Computed values

| Formula | Symmetry | Method | Result |
|---|---|---|---|
| Zr6OS | R-3 | r2SCAN meta-GGA | quadrupole coupling size (O) 0.153 MHz; highest NQR line (O) 0.046 MHz; field gradient Vzz (S) -0.80 ×10²¹ V/m²; field gradient's asymmetry (S) 0.00; quadrupole coupling size (S) 1.34 MHz; highest NQR line (S) 0.668 MHz |
| FrRbSeO₃ | P-3m1 | r2SCAN meta-GGA | quadrupole coupling size (O) 8.38 MHz; highest NQR line (O) 2.51 MHz |